{"formula": "reactant complex (RC) for the ligand-exchange reaction RhCl(CO)2 + Si2H6 → RhH(CO)2 + SiH3SiH2Cl in the gas phase", "case": "singlet state", "xc": "PW6B95-D3(BJ)//ωB97X-D3(BJ)", "remark": "not checked against measurements", "enthalpy at 298 K relative to the separated reactants [kJ/mol]": -86.5}
{"formula": "rupture of the Si–H bond in Si(OH)F2-H on reaction with F⁻ in aqueous medium", "case": "associative pathway, 3 additional explicit waters, etchant concentration 1 mol/L", "xc": "PBE0-D3(BJ)/SMD//B3LYP-D4", "remark": "this method missed its lab check", "Gibbs energy barrier at 25 °C (largest rise from the reactants or any minimum reached first) [kJ/mol]": 92.4, "log10 of the Eyring rate per bond in s⁻¹ (25 °C, 1 mol/L of etchant)": -3.4}
{"formula": "a-SiO2 (4.1 OH/nm²)", "case": "band of the scissor of CH2 bonded to C and N (mixed with the antisymmetric deformation of CH3 bonded to N; the higher in wavenumber of 2 such; one mode per cell) at the reacting site before the step O-H* + O-Hf(NEtMe)3* → (O)2Hf(NEtMe)2* + HNEtMe (earlier: Hf(NEtMe)4 binds at O-H and loses NEtMe as HNEtMe), A_cell = 1.5 nm²", "xc": "rev-vdW-DF2", "remark": "not checked against measurements; one small patch, and a learned potential made the glass", "infrared intensity (per cell, field normal to the surface) [km/mol]": 0.2}
{"formula": "chlorine impurity at a Σ13 (510)/[001] symmetric tilt grain boundary in face-centered cubic copper", "case": "GB solute coverage = 1.02 atoms nm⁻²", "xc": "RPBE", "remark": "the same calculation in r2SCAN missed its lab check", "segregation energy from its most stable site in bulk Cu (negative if bound) (most stable site) [eV]": -1.19}
{"formula": "dissociation of adsorbed CH3CH(CH3)CH(CH3)CH3 into adsorbed CH3CH(CH3)C(CH3)CH3 and H on Ru(0001)", "xc": "harmonic transition-state theory on RPBE//rev-vdW-DF2", "remark": "the reactant is unbound in this method, so this means little", "log10 of the forward rate constant in s⁻¹ (200 °C)": -0.6, "log10 of the forward rate constant in s⁻¹ (300 °C)": 1.6, "log10 of the forward rate constant in s⁻¹ (400 °C)": 3.2}
{"formula": "OH/H-terminated Ge(100)-(2×1) (one of each per dimer, all OH on the same side of the dimer row)", "case": "band of the bend of OH bonded to Ge (4 modes per cell) at the reacting site before the step O-H* + HfCl4 → O-HfCl3* + HCl, A_cell = 1.3 nm²", "xc": "PBEsol", "remark": "not checked against measurements", "infrared intensity (per cell, field normal to the surface) [km/mol]": 130}
{"formula": "polycrystalline C11b MoSi2 interconnect line with no liner", "case": "aspect ratio 2, 295 K, diffuse walls, grain length = line width", "xc": "r²SCAN + a Boltzmann-Landauer line model", "remark": "not checked against measurements; some of the line model's inputs missed their lab checks; the comparison may favor copper; the grain boundaries' resistance may depend on the cell; the grain boundaries' resistance may not be converged", "ratio of its resistance to that of a Cu line with a 2 nm liner (10 nm wide trench)": 17.0, "ratio of its resistance to that of a Cu line with a 2 nm liner (20 nm wide trench)": 25.7, "ratio of its resistance to that of a Cu line with a 2 nm liner (50 nm wide trench)": 25.4}
{"formula": "adsorbed BH on the (111) surface of iridium", "case": "lateral cell area: 1.03 nm²", "xc": "rev-vdW-DF2", "mean formation energy per adsorbate (15.5 per nm², against BH3(g) and H2(g)) [eV]": -2.08, "mean formation energy per adsorbate (17.4 per nm², against BH3(g) and H2(g)) [eV]": -1.85, "mean formation energy per adsorbate (21.3 per nm², against BH3(g) and H2(g)) [eV]": -1.52, "mean formation energy per adsorbate (23.3 per nm², against BH3(g) and H2(g)) [eV]": -1.35}
{"formula": "InGaZnO4 (amorphous)", "case": "Ga atom (with a share of the trapped electrons; neighbours O at 1.89, 1.90 and 1.95 Å; nearest metal Zn at 2.50 Å; 1.47 Å from the defect) at an O vacancy (charge 0; the missing O was bonded to 1 Ga and 2 Zn; nearest metals Ga at 1.5 Å, Zn at 1.5 Å, Zn at 2.2 Å, Ga at 3.2 Å and Ga at 3.6 Å)", "xc": "LAK on r²SCAN geometries", "remark": "such values missed their lab check; a learned potential made the glass", "quadrupole coupling C_Q of ⁷¹Ga [MHz]": -20.1, "field-gradient asymmetry η": 0.43}
{"formula": "reaction cyclo[CCHCHCHCHCH]* → cyclo[CCCHCHCHCH]* + H* on Si-terminated TiSi(210) (axes b < c < a)", "xc": "optB88-vdW//rev-vdW-DF2", "remark": "the same calculation in rev-vdW-DF2 missed its lab check", "activation barrier from the adsorbed reactant [eV]": 1.01}
{"formula": "gas-phase reaction InH2(SH) → InH + H2S", "xc": "CCSD(T)//PBE0-D3(BJ)", "remark": "not checked against measurements", "reaction enthalpy at 298 K [kJ/mol]": 84.9}
{"formula": "NH2 adspecies on the Al termination of RuAl(100)", "xc": "rev-vdW-DF2", "shortest bond from adsorbate N to surface Al [Å]": 2.04, "N-H bond length within the adsorbate [Å]": 1.03}
{"formula": "5-coordinate surface site on α-AlF3(01-12)", "case": "ligand transfer F* + Al(CH3)3 → CH3* + AlF(CH3)2, which hands CH3 to a top Al atom (originally bonded to 5 F), A = 1.92 nm² per surface cell", "xc": "ωB97M-V//r²SCAN+rVV10", "remark": "r2SCAN+rVV10 missed its lab check on barriers; a lower path may exist; no saddle was found", "activation barrier (from the adsorbed state) [eV]": 2.53}
{"formula": "β-Si3N4(0001) with 6.0 OH and 6.0 NH per nm²", "case": "reaction O-H* + Ru(EtCp)(dmpd) → O-Ru(EtCp)* + Hdmpd (Ru(EtCp)(dmpd) = (2,4-dimethylpentadienyl)(ethylcyclopentadienyl)ruthenium), 1.50 nm² cell", "xc": "rev-vdW-DF2//r²SCAN+rVV10", "remark": "not checked against measurements; the slab has a lower form", "reaction energy (from the separated reactants to the adsorbed products) [eV]": -0.26, "reaction energy (from the separated reactants to the separated products) [eV]": 1.22, "desorption energy of the gaseous product [eV]": 1.48}
{"formula": "HfO2", "sg": "Pca21", "case": "S migration by the vacancy mechanism, path: the lowest for long-range travel along one line, on O's site, paired with a vacancy of O, charge +2", "xc": "r2SCAN", "remark": "a rival form or path lies close; not checked against measurements", "lowest principal value of the saddle's elastic dipole less the ground state's orientation average (positive if it expands the crystal) [eV]": -1.6, "middle principal value of the saddle's elastic dipole less the ground state's orientation average (positive if it expands the crystal) [eV]": 8.7, "highest principal value of the saddle's elastic dipole less the ground state's orientation average (positive if it expands the crystal) [eV]": 14.1}
{"formula": "Si-terminated IrSi(001) surface, MnP structure type, atomically flat and clean", "case": "cleavage plane chosen to leave the surface layer 0.79 Å above the adjacent (Si) layer, primitive (1×1) cell", "xc": "PBEsol+SOC + Boltzmann transport", "remark": "the same calculation in r2SCAN missed its lab check on pure metals", "diffuseness 1 - p of electron scattering (share of drift momentum lost, 0 if specular)": 0.419, "added resistivity times thickness per surface of a thick film (averaged over current directions) [μΩ cm nm]": 31.11, "added resistivity times thickness per surface of a thick film (current along [010]) [μΩ cm nm]": 0.27, "added resistivity times thickness per surface of a thick film (current along [100]) [μΩ cm nm]": 61.98, "diffuseness 1 - p of electron scattering (share of drift momentum lost, 0 if specular) (before relaxation)": 0.447, "added resistivity times thickness per surface of a thick film (if it were fully diffuse) [μΩ cm nm]": 74.23}